Simulation summary

crystal & system & functional & remark & result \\
\hline
pristine (010) facet of Pnma NiSi (smallest lattice constant b) & In atom (bonded to 2 C, and to 2 Ni of the surface) of intact adsorbed InMe3, coverage 0.89 per nm² & r2SCAN ΔSCF on r2SCAN+rVV10 geometries & not checked against measurements; the thin slab distorts; the surface is metastable, as it has a lower form; partly dissociated, with a bond stretched by over 18%; at best metastable, as a reacted form is lower & core-level In 3d5/2 binding-energy shift (relative to In bonded to 3 C in gaseous InMe3, after adding the adsorbate-free surface's work function) -1.97 eV; initial-state part of the In 3d5/2 shift (relative to In bonded to 3 C in gaseous InMe3, after adding the adsorbate-free surface's work function) 0.64 eV; final-state (screening) part of the In 3d5/2 shift (relative to In bonded to 3 C in gaseous InMe3, after adding the adsorbate-free surface's work function) -2.61 eV \\
amorphous InGaZnO4 with a surface OH density of 6.9 nm⁻² & In atom (in C10H14InO4; bonded to 4 O, and to 2 O of the surface) of the adsorbed product of the step O-H* + In(acac)3 → O-In(acac)2* + Hacac, coverage 0.86 per nm² & PBEsol ΔSCF on r2SCAN+rVV10 geometries & its lab check passed, but had no case like this; one small patch, and a learned potential made the glass; the surface is metastable, as it has a lower form; the product may have lower forms & In 3d5/2 core-level shift with respect to the substrate line 0.54 eV \\